Crystal, Symmetry, Case, Functional, Result
B4KMg, P6/mmm, -, r²SCAN, volume 11.7 Å³ per atom
NpO4Pr2Se, R-3m, -, r²SCAN+U, shear modulus 53 GPa; Young's modulus 139 GPa
AlB2-type DyGa2, -, element: Ga, "r²SCAN, harmonic", root-mean-square displacement of Ga along one axis at 298 K by r2SCAN 0.102 Å
O7Ti2Tl6, C2/m, -, r²SCAN+rVV10, change of the mean refractive index with pressure 78.24 10⁻³ per GPa; largest acousto-optic figure of merit for longitudinal sound 357.50 10⁻¹⁵ s³/kg; largest Brillouin figure n⁷p²/ρv 3032 10⁻⁹ m² s/kg